Simulation summary

C on the N site adjacent to a vacant B site in boron nitride (space group F-43m) (charge -1, spin 1/2, about Cs symmetry, nucleus: N with 4 B at 1.55 to 1.59 Å, 2.48 Å from the atom with the most spin, mean of 2 alike) was studied in HSE06, where its ¹⁴N HFC principal value A<sub>ii</sub> (lowest in magnitude) equals 3.11 MHz, its ¹⁴N principal hyperfine coupling constant (middle by magnitude) equals 3.16 MHz, its largest-magnitude principal value of the ¹⁴N hyperfine tensor equals 8.20 MHz and its core-polarization correction to the ¹⁴N Fermi-contact hyperfine coupling equals -1.53 MHz.
Within HSE06, Li on the Ga site adjacent to a F interstitial defect in wurtzite gallium(III) nitride (charge -2, spin 1/2, about Cs symmetry, nucleus: N with 4 Ga at 1.93 to 1.98 Å, 2.84 Å from the atom with the most spin, mean of 2 alike) is found to have a ¹⁴N HFC principal value A<sub>ii</sub> (lowest in magnitude) of 1.33 MHz, a ¹⁴N principal hyperfine coupling constant (middle by magnitude) of 1.40 MHz, a largest-magnitude principal value of the ¹⁴N hyperfine tensor of 4.92 MHz and a core-polarization correction to the ¹⁴N Fermi-contact hyperfine coupling of -0.93 MHz.
Within HSE06, Mg on the Si site adjacent to Ti on the Si site in β-silicon nitride (charge -1, spin 1/2, about C1 symmetry, nucleus: N with 3 Si at 1.74 to 1.76 Å, 2.86 Å from the atom with the most spin) is found to have a ¹⁴N HFC principal value A<sub>ii</sub> (lowest in magnitude) of 0.85 MHz, a ¹⁴N principal hyperfine coupling constant (middle by magnitude) of 0.86 MHz, a largest-magnitude principal value of the ¹⁴N hyperfine tensor of 14.0 MHz and a core-polarization correction to the ¹⁴N Fermi-contact hyperfine coupling of -4.23 MHz.
Within HSE06, B on the Al site adjacent to Zr on the Al site in wurtzite aluminum nitride (charge -1, spin 1, about Cs symmetry, nucleus: N with 4 Al at 1.87 to 1.91 Å, 3.74 Å from the atom with the most spin, mean of 2 alike) (remark: sensitive to the k-mesh) is found to have a ¹⁴N HFC principal value A<sub>ii</sub> (lowest in magnitude) of 9.66 MHz, a ¹⁴N principal hyperfine coupling constant (middle by magnitude) of 9.73 MHz, a largest-magnitude principal value of the ¹⁴N hyperfine tensor of 11.9 MHz and a core-polarization correction to the ¹⁴N Fermi-contact hyperfine coupling of -0.45 MHz.